First-principles data

| crystal | space group | method | absolute value of eQV_zz/h at the lanthanum nucleus [MHz] | highest ν_NQR(La) [MHz] | EFG tensor eigenvalue Vzz for Te [×10²¹ V/m²] | asymmetry parameter of the electric field gradient at Te |
|---|---|---|---|---|---|---|
| tetragonal CaLa2Te4 | I-42d | r2SCAN+rVV10 | 26.7 | 5.71 | -4.91 | 0.19 |